Cd2Hg2S5Zn (R3m) (under biaxial strain of -1.5% in the (0001) plane) was studied in PET-OMAD-S (machine-learned potential), where its ΔE vs. the undeformed cell equals 3.204 meV atom⁻¹ and its mean biaxial stress (tension positive) equals -1.451 GPa.
I2KTl (R3m) ([11-20] axis strained by +4.5%, remaining dimensions unchanged) was studied in r2SCAN+SOC, where its ΔE vs. the undeformed cell equals 4.785 meV atom⁻¹ and its uniaxial stress σ (positive in tension) equals 0.744 GPa.
Within PET-OMat-S (machine-learned potential), Mo4Nb3Ta (Pmmm) (+1.6% uniaxial deformation along [010]) is found to have a ΔE vs. the undeformed cell of 1.644 meV atom⁻¹ and a uniaxial stress σ (positive in tension) of 1.999 GPa.
Within PET-OMat-S (machine-learned potential), C54-Si2Ti (under biaxial strain of -0.8% in the (100) plane) is found to have a ΔE vs. the undeformed cell of 2.083 meV atom⁻¹ and a mean biaxial stress (tension positive) of -2.965 GPa.
MgCN2 (R-3m) (+2% biaxial strain in the (11-20) plane, other dimensions held) was studied in PET-MAD-S 1.6 (machine-learned potential), where its ΔE vs. the undeformed cell equals 8.192 meV atom⁻¹ and its mean biaxial stress (tension positive) equals 5.739 GPa.
Within r2SCAN+D3(BJ)-ATM+SOC, antiperovskite InNTi3 (under biaxial strain of -1% in the (001) plane) is found to have a ΔE vs. the undeformed cell of -3.160 meV atom⁻¹ and a mean biaxial stress (tension positive) of 1.380 GPa.
AlInWO6 (P312) (+1% biaxial strain in the (10-10) plane) was studied in BEEF-vdW, where its ΔE vs. the undeformed cell equals 2.350 meV atom⁻¹ and its mean biaxial stress (tension positive) equals 3.690 GPa.
Within HSE12s, 4H-Ge (+3.6% equibiaxial strain in (11-20), other strain components zero) is found to have a ΔE vs. the undeformed cell of 34.12 meV atom⁻¹ and a mean biaxial stress (tension positive) of 5.692 GPa.
Hf5S6Ti (P-62m) (under biaxial strain of -1% in the (0001) plane) was studied in PET-OMAD-S (machine-learned potential), where its ΔE vs. the undeformed cell equals 2.610 meV atom⁻¹ and its mean biaxial stress (tension positive) equals -2.694 GPa.
Within PET-MAD-S 1.6 (machine-learned potential), rhombohedral BaBiO3 (under biaxial strain of +0.75% in the (11-20) plane) (remark: doubtful: the cells may differ in a second way, such as a distortion that only some of them made, so their differences needn't come from the stated change) is found to have a ΔE vs. the undeformed cell of 0.217 meV atom⁻¹.
Within r2SCAN+D3(BJ), BaMgPH (P63mc) (-3% biaxial strain in the (0001) plane, other dimensions held) is found to have a ΔE vs. the undeformed cell of 17.61 meV atom⁻¹ and a mean biaxial stress (tension positive) of -4.290 GPa.
cubic Na3Sb (-0.5% uniaxial deformation along [001]) was studied in DFT-PBEsol, where its ΔE vs. the undeformed cell equals 0.038 meV atom⁻¹ and its uniaxial stress σ (positive in tension) equals -0.047 GPa.
Zn4InGaO7 (P63/mmc) (-3.6% biaxial strain in the (11-20) plane) was studied in DFT-PBEsol, where its ΔE vs. the undeformed cell equals 19.93 meV atom⁻¹ and its mean biaxial stress (tension positive) equals -7.197 GPa.
Within PET-OMat-S (machine-learned potential), zinc-blende AlN (under biaxial strain of -3% in the (001) plane) is found to have a ΔE vs. the undeformed cell of 18.62 meV atom⁻¹ and a mean biaxial stress (tension positive) of -9.677 GPa.
Within PET-OMat-S (machine-learned potential), GaInS2 (Pmn2_1) ([010] axis strained by -2.4%, remaining dimensions unchanged) (remark: doubtful: it relaxed to a cell whose proportions differ from the given one's by over 8%) is found to have a ΔE vs. the undeformed cell of 4.684 meV atom⁻¹ and a uniaxial stress σ (positive in tension) of -2.487 GPa.
Within DFT-PBEsol, GaS (Pnnm) ([100] axis strained by +2%, remaining dimensions unchanged) is found to have a ΔE vs. the undeformed cell of 0.558 meV atom⁻¹ and a uniaxial stress σ (positive in tension) of 0.412 GPa.
EuC2 (I4/mmm) (+2% biaxial strain in the (001) plane) was studied in PET-OMat-S (machine-learned potential), where its ΔE vs. the undeformed cell equals 6.026 meV atom⁻¹ and its mean biaxial stress (tension positive) equals 2.774 GPa.
F6GaNb (P312) (under biaxial strain of +0.8% in the (0001) plane) was studied in DFT-PBEsol, where its ΔE vs. the undeformed cell equals 0.055 meV atom⁻¹ and its mean biaxial stress (tension positive) equals 0.056 GPa.
As3In7P2Sb2 (R3m) ([1-100] axis strained by -2.25%, remaining dimensions unchanged) was studied in DFT (r2SCAN), where its ΔE vs. the undeformed cell equals 4.322 meV atom⁻¹ and its uniaxial stress σ (positive in tension) equals -2.178 GPa.
Within PET-OMat-S (machine-learned potential), ScCoIr2B2 (Cccm) (-2% biaxial strain in the (010) plane) is found to have a ΔE vs. the undeformed cell of 14.08 meV atom⁻¹ and a mean biaxial stress (tension positive) of -9.279 GPa.
Within DFT (r2SCAN), AgB2CuS2Se2 (C2) (under biaxial strain of -1.6% in the (010) plane) is found to have a ΔE vs. the undeformed cell of 3.112 meV atom⁻¹ and a mean biaxial stress (tension positive) of -1.926 GPa.
Within DFT-PBEsol, AuSiAs (R3m) (+1.5% uniaxial strain along [11-20]) is found to have a ΔE vs. the undeformed cell of 1.414 meV atom⁻¹ and a uniaxial stress σ (positive in tension) of 1.346 GPa.
BaO4Pb3 (I4mm) (+1.5% uniaxial deformation along [100]) was studied in r2SCAN+rVV10, where its ΔE vs. the undeformed cell equals 1.151 meV atom⁻¹ and its uniaxial stress σ (positive in tension) equals 1.239 GPa.
Ca2SSe (P4/mmm) (-1.5% biaxial strain in the (001) plane) was studied in DFT-PBEsol, where its ΔE vs. the undeformed cell equals 5.102 meV atom⁻¹ and its mean biaxial stress (tension positive) equals -2.348 GPa.
CdSb2 (I4_122) (under biaxial strain of +1.5% in the (110) plane) was studied in DFT (r2SCAN), where its ΔE vs. the undeformed cell equals 3.429 meV atom⁻¹ and its mean biaxial stress (tension positive) equals 1.104 GPa.
Within DFT-PBEsol, ilmenite-type ZnTiO3 (R-3) (+2.25% uniaxial strain along [0001]) is found to have a ΔE vs. the undeformed cell of 3.311 meV atom⁻¹ and a uniaxial stress σ (positive in tension) of 4.626 GPa.
Bi2S2Te (C2/m) (-1.5% uniaxial deformation along [100]) was studied in r2SCAN+D3(BJ), where its ΔE vs. the undeformed cell equals 1.200 meV atom⁻¹ and its uniaxial stress σ (positive in tension) equals -0.875 GPa.
Co2NiPt (I4/mmm) (-3% equibiaxial strain in (100), other strain components zero) was studied in EAM (force field), where its ΔE vs. the undeformed cell equals 29.72 meV atom⁻¹ and its mean biaxial stress (tension positive) equals -14.53 GPa.
Within DFT-PBEsol, HI2K (I4/mcm) (under biaxial strain of -1.5% in the (001) plane) is found to have a ΔE vs. the undeformed cell of 1.423 meV atom⁻¹ and a mean biaxial stress (tension positive) of -0.463 GPa.
Within DFT (r2SCAN), BiMoN3 (Cmcm) (under biaxial strain of -3% in the (001) plane) is found to have a ΔE vs. the undeformed cell of 20.69 meV atom⁻¹ and a mean biaxial stress (tension positive) of -8.370 GPa.
Within DFT (LDA), Cs2PbCl2At2 (I4/mmm) (+2% uniaxial strain along [110]) is found to have a ΔE vs. the undeformed cell of 1.291 meV atom⁻¹ and a uniaxial stress σ (positive in tension) of 0.498 GPa.
Within PET-OMat-S (machine-learned potential), C4Mo2SiZr (P3m1) (under biaxial strain of -1% in the (10-10) plane) is found to have a ΔE vs. the undeformed cell of 2.200 meV atom⁻¹ and a mean biaxial stress (tension positive) of -2.682 GPa.